MgHfCo2 (Fm-3m) by LAK → formation energy 0.0 eV per atom
C10H11NTe (#2), at 4 GPa by rVV10 (remark: doubtful) → hole mass (harmonic mean over directions) 1.610 m_e